Relaxed structures from a DFT study of the reaction Al(C2H5)3* → Al(C2H5)2* + C2H5* on Al-terminated RuAl(100) precovered with 2.5 Me-amd per nm²

They can include metastable forms and reference structures, such as a clean host or a free molecule. Learned potentials proposed many of the starting structures, and made any amorphous part.

A slab (Al72C16H36N8Ru54), relaxed in rev-vdW-DF2 with the first 72 atoms held:
186
Lattice="12.6974 0 0 0 12.6974 0 0 0 27.5" pbc="T T F"
Al 0 0 6
Al 4.233 0 6
Al 8.465 0 6
Al 2.116 2.116 6
Al 6.349 2.116 6
Al 10.581 2.116 6
Al 0 4.233 6
Al 4.233 4.233 6
Al 8.465 4.233 6
Al 2.116 6.349 6
Al 6.349 6.349 6
Al 10.581 6.349 6
Al 0 8.465 6
Al 4.233 8.465 6
Al 8.465 8.465 6
Al 2.116 10.581 6
Al 6.349 10.581 6
Al 10.581 10.581 6
Ru 2.116 0 7.496
Ru 6.349 0 7.496
Ru 10.581 0 7.496
Ru 0 2.116 7.496
Ru 4.233 2.116 7.496
Ru 8.465 2.116 7.496
Ru 2.116 4.233 7.496
Ru 6.349 4.233 7.496
Ru 10.581 4.233 7.496
Ru 0 6.349 7.496
Ru 4.233 6.349 7.496
Ru 8.465 6.349 7.496
Ru 2.116 8.465 7.496
Ru 6.349 8.465 7.496
Ru 10.581 8.465 7.496
Ru 0 10.581 7.496
Ru 4.233 10.581 7.496
Ru 8.465 10.581 7.496
Al 0 0 8.993
Al 4.233 0 8.993
Al 8.465 0 8.993
Al 2.116 2.116 8.993
Al 6.349 2.116 8.993
Al 10.581 2.116 8.993
Al 0 4.233 8.993
Al 4.233 4.233 8.993
Al 8.465 4.233 8.993
Al 2.116 6.349 8.993
Al 6.349 6.349 8.993
Al 10.581 6.349 8.993
Al 0 8.465 8.993
Al 4.233 8.465 8.993
Al 8.465 8.465 8.993
Al 2.116 10.581 8.993
Al 6.349 10.581 8.993
Al 10.581 10.581 8.993
Ru 2.116 0 10.489
Ru 6.349 0 10.489
Ru 10.581 0 10.489
Ru 0 2.116 10.489
Ru 4.233 2.116 10.489
Ru 8.465 2.116 10.489
Ru 2.116 4.233 10.489
Ru 6.349 4.233 10.489
Ru 10.581 4.233 10.489
Ru 0 6.349 10.489
Ru 4.233 6.349 10.489
Ru 8.465 6.349 10.489
Ru 2.116 8.465 10.489
Ru 6.349 8.465 10.489
Ru 10.581 8.465 10.489
Ru 0 10.581 10.489
Ru 4.233 10.581 10.489
Ru 8.465 10.581 10.489
Al 12.694 4.24 11.948
Al 10.585 10.575 11.947
Al 2.12 2.119 11.953
Al 6.354 2.124 11.969
Al 10.573 2.124 11.955
Al 4.24 4.24 11.956
Al 8.457 4.234 11.957
Al 6.367 6.339 11.988
Al 2.134 6.357 11.973
Al 10.6 6.354 11.975
Al 4.214 8.475 11.989
Al 8.446 8.456 11.972
Al 12.679 8.459 11.975
Al 2.125 10.579 11.957
Al 6.341 10.574 11.956
Al 0.009 12.691 11.955
Al 4.227 12.689 11.969
Al 8.462 12.695 11.952
Ru 2.14 0.01 13.539
Ru 6.326 0.009 13.504
Ru 10.582 0.004 13.515
Ru 0.001 2.114 13.514
Ru 4.256 2.107 13.506
Ru 8.442 2.105 13.538
Ru 2.115 4.267 13.503
Ru 10.583 4.261 13.515
Ru 0.033 6.371 13.538
Ru 4.266 6.37 13.535
Ru 8.5 6.37 13.526
Ru 2.081 8.442 13.528
Ru 6.314 8.444 13.534
Ru 10.548 8.444 13.533
Ru 8.465 10.546 13.501
Ru 12.695 10.554 13.514
Ru 6.349 4.225 13.555
Ru 4.232 10.589 13.557
Al 10.569 2.138 14.75
Al 2.139 2.151 14.736
Al 4.223 4.234 14.732
Al 8.466 4.253 14.725
Al 12.696 4.25 14.73
Al 2.114 10.557 14.726
Al 6.358 10.58 14.732
Al 10.58 10.565 14.726
Al 0.013 12.678 14.75
Al 8.443 12.661 14.734
Al 4.261 0.039 14.949
Al 2.176 6.38 14.944
Al 6.411 6.366 14.938
Al 10.638 6.38 14.945
Al 4.171 8.449 14.94
Al 8.406 8.433 14.94
Al 12.635 8.436 14.944
Al 6.323 2.076 14.95
N 4.32 0.394 16.903
N 6.252 1.727 16.902
N 2.461 6.467 16.903
N 6.701 6.484 16.895
N 10.922 6.474 16.904
N 3.878 8.337 16.899
N 8.13 8.343 16.9
N 12.342 8.342 16.901
H 8.22 2.424 16.976
H 5.858 4.578 17.019
H 9.521 9.895 17.048
H 4.728 10.24 17.011
H 0.473 10.252 17.01
H 2.555 11.98 17.05
H 1.096 4.892 17.059
H 9.516 4.938 17.062
C 7.379 7.439 17.548
C 5.261 1.096 17.552
C 3.204 7.378 17.552
C 11.673 7.378 17.552
C 7.432 2.116 17.68
C 1.821 5.422 17.697
C 6.07 5.428 17.685
C 10.255 5.448 17.7
C 0.251 9.414 17.689
C 4.495 9.402 17.686
C 8.805 9.364 17.695
C 3.171 12.634 17.684
H 2.52 0.775 17.998
H 2.542 4.66 18.054
H 10.953 4.67 18.065
H 5.112 5.744 18.132
H 8.107 10.128 18.089
H 1.203 9.114 18.163
H 5.44 9.089 18.162
H 7.838 1.273 18.268
H 7.249 2.961 18.365
H 6.724 5.057 18.492
H 9.376 8.946 18.54
H 3.822 9.793 18.469
H 12.271 9.805 18.469
H 1.272 5.815 18.566
H 9.711 5.859 18.565
H 3.458 12.064 18.583
C 5.181 1.179 19.063
C 3.275 7.319 19.069
C 11.763 7.299 19.065
C 7.305 7.501 19.064
H 4.176 1.502 19.37
H 3.303 6.282 19.425
H 11.813 6.256 19.401
H 6.397 7.022 19.445
H 12.645 7.822 19.448
H 7.318 8.537 19.421
H 5.356 0.194 19.525
H 5.904 1.884 19.48
H 8.166 6.99 19.527
H 10.878 7.75 19.545
H 2.39 7.791 19.528
H 4.16 7.834 19.455
